crystal; symmetry; case; method; remark; result
amorphous In-Ga-Zn oxide (In:Ga:Zn = 1:3:6); -; O atom (neighbours Ga at 1.81 Å (which has 4 O), Zn at 1.92 Å (4 O), Zn at 1.97 Å (4 O)), defect-free, quenched sample 8, 1 eV broadening, energy scale calibrated to ZnO's measured peak; LAK with a full core hole on r2SCAN geometries; "not checked against measurements; a learned potential made the glass"; "peak cross-section of the O K-edge absorption (1st of 4 peaks) 0.95 Mb; peak cross-section of the O K-edge absorption (2nd of 4 peaks) 1.09 Mb; peak cross-section of the O K-edge absorption (3rd of 4 peaks) 0.38 Mb; peak cross-section of the O K-edge absorption (4th of 4 peaks) 0.39 Mb"
adsorbate-free Pt(111); -; "reaction ZnEt* → Zn* + Et* (further dissociation; following ZnEt2 → ZnEt* + Et*; the grafted Zn is bonded to three Pt of the surface), 1.07 nm² cell"; transition-state theory on r2SCAN+rVV10; "not checked against measurements; its electronic state is in doubt"; "log10 of the rate constant of crossing the barrier in s⁻¹ (100 °C) 4.0; log10 of the rate constant of crossing the barrier in s⁻¹ (200 °C) 5.7; log10 of the rate constant of crossing the barrier in s⁻¹ (300 °C) 6.8; log10 of the rate constant of crossing the barrier in s⁻¹ (400 °C) 7.6"
Cl2 adsorbed on aminated monoclinic HfO2(001), with 3.8 bridging NH2 and 3.8 bridging OH per nm²; -; coverage 0.95 per nm², intact; RPBE-D3//r2SCAN+rVV10; "not checked against measurements; the surface is metastable, as it has a lower form; at best metastable, as a reacted form is lower in r2SCAN+rVV10; a bond of the surface opens"; adsorption energy (negative if bound) -0.56 eV
diamond cubic Si; Fd-3m; pair made of substitutional B and substitutional Se, charge 0, spin 1/2, about Cs symmetry, nucleus: Si with 3 Si at 2.34 to 2.35 Å and 1 Se at 2.53 Å, with the most spin, mean of 2 alike; r2SCAN on HSE06 geometries; "probably depends on the cell's size; the isotropic part lacks core polarization"; "isotropic ²⁹Si hyperfine coupling a -33.5 MHz; axial ²⁹Si hyperfine coupling b (A∥ = a + 2b) -11.9 MHz"
the reaction Ru(acac)3* → Ru(acac)2* + acac* on Ru(0001) precovered with 12.6 Si per nm²; -; 1.59 nm² cell, acac: acetylacetonate; RPBE//rev-vdW-DF2; "the layer has a lower arrangement that the search missed; the search may have missed a lower arrangement of the layer; the path may rise further; only an estimate, as no saddle converged"; energy of the transition state relative to the gas-phase reactant 2.11 eV
amorphous In-Ga oxide (In:Ga = 2:1); -; "In atom (bonded to 6 O; 3.48 Å from the defect) at an O vacancy holding one H (charge -1; as H on metal; the missing O was bonded to 2 In and 2 Ga; nearest metals In at 1.9 Å, Ga at 1.9 Å, Ga at 2.1 Å, In at 2.6 Å and Ga at 3.5 Å)"; LAK on r2SCAN geometries; "such values missed their lab check, which had only other elements; a learned potential made the glass; metals trap two of the electrons, and in HSE06 such forms are almost never as stable as charge +1"; quadrupole coupling C_Q of ¹¹⁵In -249 MHz
gas-phase silylation TS for MoO2I2 + SiHCl3 → MoO2(SiCl3)I + HI; -; singlet path; ωB97X-D3(BJ); -; "H-I distance (forming bond) 1.69 Å; H-I Mayer bond order (forming bond) 0.67"
TiSi2; Fddd; free-standing 0.87 nm thick (111) film, with a the shortest axis and c the longest, 14 atomic layers, both faces Si-terminated and cut 0.28 Å above the next Si layer, with 4.4 O atoms/nm² adsorbed in an ordered layer on the top face; r²SCAN; partly reconstructed from the ideal cut; "height of O above the film's highest atom 1.06 Å; shortest distance from adsorbed O to Si 1.68 Å"
single Pd-for-Si substitution 3.1 Å beneath the terminating Ni layer of δ-Ni2Si(100); -; axes b < a < c; rev-vdW-DF2; "this method missed its lab check on pure metals; the clean slab may be magnetic; a whole plane shifted sideways, so it may depend on the slab's size"; substitution energy (Pd taken from solid Pd, Si returned to solid Si) 2.25 eV
gaseous SnH2(vinyl); -; name: dihydrido(vinyl)tin; binary-encounter-Bethe (BEB) theory on G0W0 levels//ωB97X-D3(BJ); not checked against measurements; electron energy at the peak of the ionization cross section 60 eV
amorphous In-Ga-Zn oxide (In:Ga:Zn = 3:1:1); -; "O atom (neighbours Ga at 1.88 Å (which has 4 O), Zn at 2.14 Å (4 O), In at 2.14 Å (5 O), In at 2.18 Å (6 O); 2.6 Å from the defect) at an O vacancy (charge 0; the missing O was bonded to 2 In and 2 Zn; nearest metals Zn at 1.4 Å, Zn at 1.5 Å, In at 2.4 Å, In at 2.6 Å and Zn at 3.6 Å)"; HSE06 ΔSCF on r2SCAN geometries; "not checked against measurements; a learned potential made the glass"; core-level O 1s binding-energy shift (relative to its element's mean in the defect-free film) 0.47 eV
elementary step MoF6(ads) + SiI3(ads) → MoF5(ads) + SiFI3(ads) on Mo/Si-terminated tetragonal MoSi2(110); -; -; rev-vdW-DF2; "this method missed its lab check; the path may rise further; only an estimate, as no saddle converged"; activation barrier from the separately adsorbed reactants 0.39 eV
reaction IrCp(CO)2* → IrCp(CO)* + CO* on Ir(111); -; -; harmonic transition-state theory on rev-vdW-DF2; "this method missed its lab check on barriers; an adsorbate's ring lies on the surface, and has nearly left its metal"; "log10 of the forward rate constant in s⁻¹ (200 °C) 9.5; log10 of the forward rate constant in s⁻¹ (300 °C) 10.2; log10 of the forward rate constant in s⁻¹ (400 °C) 10.7"
gas-phase abstraction Ti(N(CH3)2)2Cl2 + NH2 → Ti(CH3NCH2)(N(CH3)2)Cl2 + NH3; -; -; r2SCAN-D4//ωB97X-D3(BJ); the same calculation in ωB97M-V missed its lab check on transition metals' reaction enthalpies; reaction enthalpy at 298 K -77.0 kJ/mol
O vacancy with added H near the amorphous Al2O3/amorphous SiO2 interface; -; 2.6 Å into the amorphous Al2O3 from interface 1; HSE06; "one site in one model; a metastable level; the glass itself may hold the carrier; includes a wider rearrangement of the stack; this method missed its lab check"; transition level above valence band of amorphous Al2O3 (+1/0) 5.05 eV
In-Zn-O in the amorphous phase (In:Zn at. ratio 1:2); -; "O atom (bonded to 1 In and 3 Zn; 3.15 Å from the defect) at an O vacancy holding one H (charge +1; as H on metal; the missing O was bonded to 1 In and 3 Zn; nearest metals Zn at 1.9 Å, Zn at 1.9 Å, In at 2.4 Å, Zn at 2.8 Å and In at 3.0 Å)"; r²SCAN; "such values missed their lab check; a learned potential made the glass; includes a lasting rearrangement of the glass"; "quadrupole coupling C_Q of ¹⁷O 2.80 MHz; field-gradient asymmetry η 0.62"
non-crystalline In–Ga–Zn oxide with [In]:[Ga]:[Zn] = 1:1:4; -; "O atom (bonded to 4 Zn; 3.12 Å from the defect) at interstitial H (charge -1; as a hydroxyl; nearest metals Zn at 2.5 Å, Zn at 2.7 Å, Zn at 2.8 Å, Zn at 2.8 Å and Ga at 3.0 Å)"; r²SCAN; "not checked against measurements; a learned potential made the glass; metals trap two of the electrons, and in HSE06 such forms are almost never as stable as charge +1; without the cell's charged background, about 0.2 eV higher per unit of positive charge; with the core hole its sign may differ"; "initial-state O 1s binding-energy shift (relative to its element's mean in the defect-free film) 0.19 eV; initial-state O 1s binding-energy shift (relative to the same atom without the defect) -0.02 eV"
zinc-blende GaP; F-43m; Ga on P's site, charge -2; r²SCAN; -; "Bader charge of Ga (one atom 0.0 Å from the defect's centre) -0.09 e; Bader charge of Ga (mean over 4 atoms 2.3 Å from the defect's centre) 0.51 e; Bader charge of P (mean over 11 atoms 3.9 Å from the defect's centre) -0.80 e"
interstitial H near the interface of amorphous La2O3 on amorphous SiO2; -; 5.5 Å into the amorphous La2O3 from interface 1, bonded to 1 La + 1 O at charge +2, bonded to 4 La at charge -1; HISS; "one site in one model; a metastable level in HSE06; the glass itself may hold the carrier; includes a wider rearrangement of the stack; the H stays a proton, with its electrons on the stack's own atoms; not converged with the cell's size; its depth differs with its charge; the same calculation in HSE06 missed its lab check"; transition level above valence band of amorphous La2O3 (+1/0) 5.07 eV
antipolar Pbca-HfO2 with 12.5% of the host cations replaced by scandium and 3.12% of the oxygen sites left vacant to compensate; -; clamped to the polar phase's (111) plane at -2% biaxial strain, in its own lowest orientation, one quasi-random Hf28Sc4O62 cell; LDA; not checked against measurements; energy relative to the polar Pca21 film -12.1 meV per formula unit
H3PO4-promoted Si–O hydrolysis in water of Si(CH3)(OH)2-OH (a cluster model of low-k organosilicate glass); -; 3 further explicit waters, etchant at 1 mol/L, associative path; ωB97M-V/C-PCM//B3LYP-D4; this method missed its lab check; "Gibbs energy of the reactant complex relative to the separated reactants (25 °C) 16.7 kJ/mol; Gibbs energy of the intermediate relative to the separated reactants (adduct, 25 °C) 83.0 kJ/mol; Gibbs energy of the second transition state relative to the separated reactants (Si-O breaks and 2 H transfers, 25 °C) 89.7 kJ/mol; Gibbs energy of the product complex relative to the separated reactants (25 °C) 23.9 kJ/mol"
Sc,W-codoped polar orthorhombic Hf0.5Zr0.5O2 (Pca2₁) with 12.5% Sc and 6.25% W on the cation sites; -; stress-free, one quasi-random Hf13Zr13Sc4W2O64 cell, uniform polarization reversal with the polar and spacer layers swapping roles; r²SCAN; not checked against measurements; "energy of the reversed state relative to the start, with the dopants left in place -4.4 meV per formula unit; spontaneous polarization (half the charge switched along c) 46.1 μC/cm²"
bare non-crystalline Al2O3; -; one impact of a neutral 15 eV Ar atom, incident along the normal, aimed at a point 0.1 Å from the highest Al atom, on a line that passes 0.10 Å from Al 0.5 Å below the top and 1.69 Å from O at the top, slab at 0 K, depths below the host's highest atom, negative above it; r2SCAN molecular dynamics; "the total energy wasn't well conserved; one trajectory, not a mean; a learned potential made the glass"; "kinetic energy of the projectile (at 69.5 fs) 1.24 eV; kinetic energy of the projectile (at 95.3 fs) 1.26 eV; kinetic energy of the projectile (at 121.6 fs) 1.25 eV"
SiO2(0001) face of α-quartz with a geminal silanol density of 9.7 per nm²; -; "reaction O-H* + Si2Cl6 → O-Si(SiCl3)Cl2* + HCl (first ligand exchange; SiCl3 = trichlorosilyl), 1.44 nm² cell"; r2SCAN+rVV10; the saddle covers only part of the step; lower bound on the transition state's imaginary frequency 69 cm-1